Q: What does r2SCAN+rVV10 give for CsTl(SeH)2 (I4/m)?
A: The Cs 5p orbital occupancy per atom is 5.9, the DOS-weighted average of E − E_VBM over occupied Cs 5p states is -7.75 eV, the Tl 6s orbital occupancy per atom is 1.9, the DOS-weighted average of E − E_VBM over occupied Tl 6s states is -4.36 eV, the Tl 6p orbital occupancy per atom is 1.0 and the H 1s orbital occupancy per atom is 0.6.

Task: estimate the r2SCAN result for La2HgC2 (C2/c).
Answer: C 2p orbital occupancy per atom 3.0 and occupied C 2p band centre relative to EF -4.15 eV

Q: What does r2SCAN give for V6GaAl2 (P-1)?
A: The V 3d orbital occupancy per atom is 4.0, the occupied V 3d band centre relative to EF is -1.48 eV, the Ga 4s orbital occupancy per atom is 1.1, the occupied Ga 4s band centre relative to EF is -7.13 eV, the Ga 4p orbital occupancy per atom is 2.5 and the occupied Ga 4p band centre relative to EF is -3.70 eV.

Task: estimate the r2SCAN result for PdBiSb (P213).
Answer: Sb 5s orbital occupancy per atom 1.7, occupied Sb 5s band centre relative to EF -9.16 eV, Sb 5p orbital occupancy per atom 3.3 and occupied Sb 5p band centre relative to EF -2.93 eV

Q: What does r2SCAN+rVV10 give for MgBi2 (P4/nmm)?
A: The Bi 6s orbital occupancy per atom is 1.9, the occupied Bi 6s band centre relative to EF is -10.90 eV, the Bi 6p orbital occupancy per atom is 3.6 and the occupied Bi 6p band centre relative to EF is -2.59 eV.

Task: estimate the r2SCAN result for Sr3Ca7Au4 (C2/m).
Answer: Au 5d orbital occupancy per atom 9.9 and occupied Au 5d band centre relative to EF -4.72 eV

Task: estimate the r2SCAN+rVV10 result for Cs2PbICl3 (I4mm).
Answer: Cs 5p orbital occupancy per atom 6.0, DOS-weighted average of E − E_VBM over occupied Cs 5p states -7.63 eV, Pb 6s orbital occupancy per atom 1.9, DOS-weighted average of E − E_VBM over occupied Pb 6s states -6.51 eV, Pb 6p orbital occupancy per atom 1.4 and I 5p orbital occupancy per atom 5.6

Q: What does r2SCAN+U give for NaWO3 (Pm-3m)?
A: The W 5d orbital occupancy per atom is 3.4, the occupied W 5d band centre relative to EF is -6.09 eV, the O 2p orbital occupancy per atom is 5.0 and the occupied O 2p band centre relative to EF is -5.86 eV.

Task: estimate the r2SCAN result for RbBeUS4 (P21/m).
Answer: Rb 4p orbital occupancy per atom 6.0, DOS-weighted average of E − E_VBM over occupied Rb 4p states -10.55 eV, U 6d orbital occupancy per atom 2.5, U 5f orbital occupancy per atom 2.8, DOS-weighted average of E − E_VBM over occupied U 5f states -1.19 eV and S 3p orbital occupancy per atom 4.5

Task: estimate the r2SCAN+rVV10 result for IrSeCl (P3m1).
Answer: Ir 5d orbital occupancy per atom 7.7, DOS-weighted average of E − E_VBM over occupied Ir 5d states -2.35 eV, Se 4p orbital occupancy per atom 4.1, DOS-weighted average of E − E_VBM over occupied Se 4p states -3.87 eV, Cl 3p orbital occupancy per atom 5.4 and DOS-weighted average of E − E_VBM over occupied Cl 3p states -4.53 eV

Task: estimate the r2SCAN result for Nb4InC2O (P-6m2).
Answer: Nb 4d orbital occupancy per atom 3.7, occupied Nb 4d band centre relative to EF -3.44 eV, In 5s orbital occupancy per atom 1.1, occupied In 5s band centre relative to EF -6.05 eV, In 5p orbital occupancy per atom 2.1 and occupied In 5p band centre relative to EF -3.31 eV

Task: estimate the r2SCAN result for WPdAu (P4/nmm).
Answer: W 5d orbital occupancy per atom 4.9, occupied W 5d band centre relative to EF -3.12 eV, Pd 4d orbital occupancy per atom 9.2, occupied Pd 4d band centre relative to EF -3.58 eV, Au 5d orbital occupancy per atom 9.7 and occupied Au 5d band centre relative to EF -4.26 eV

Q: What does r2SCAN+rVV10 give for In2S3 (C2/m)?
A: The In 5s orbital occupancy per atom is 0.9, the DOS-weighted average of E − E_VBM over occupied In 5s states is -6.37 eV, the In 5p orbital occupancy per atom is 1.5, the S 3p orbital occupancy per atom is 4.6 and the DOS-weighted average of E − E_VBM over occupied S 3p states is -2.57 eV.

Task: estimate the r2SCAN result for Pd2PtGa (Fmmm).
Answer: Ga 4p orbital occupancy per atom 2.0 and occupied Ga 4p band centre relative to EF -4.20 eV

Q: What does r2SCAN+U give for RaFeF6 (C2/m)?
A: The Fe 3d orbital occupancy per atom is 5.4, the DOS-weighted average of E − E_VBM over occupied Fe 3d states is -5.94 eV, the F 2p orbital occupancy per atom is 5.6 and the DOS-weighted average of E − E_VBM over occupied F 2p states is -2.66 eV.

Q: What does r2SCAN give for Rh6B2P (C2/m)?
A: The Rh 4d orbital occupancy per atom is 8.2, the occupied Rh 4d band centre relative to EF is -2.83 eV, the B 2p orbital occupancy per atom is 2.3, the occupied B 2p band centre relative to EF is -4.41 eV, the P 3p orbital occupancy per atom is 3.2 and the occupied P 3p band centre relative to EF is -5.99 eV.